| Crystal | Symmetry | Case | Theory | Work function Φ [eV] |
|---|---|---|---|---|
| (110)-oriented Heusler Rh₂NiSn surface | - | d_slab = 4.3 Å | optPBE-vdW | 4.81 |
| (10-10)-oriented La₃FeGa₃Ge₂ surface | P-62m, hexagonal | d_slab = 12.3 Å | GGA-PBEsol | 3.04 |
| (10-10)-oriented Ti₆CuTe₂ surface | P-62m, hexagonal | d_slab = 12.2 Å | r2SCAN+SOC | 3.71 |
| CaMg5Ag2 | Immm | (100) surface, 9.0 Å film | r2SCAN+SOC | 3.22 |